Calculated properties

At the RPBE level, trigonal Zn₃Mg₃SSe₅ (P3m1, no. 156) (on the lattice of Cd3Zn3SSe5) shows an electron effective mass m* of 0.17 m_0.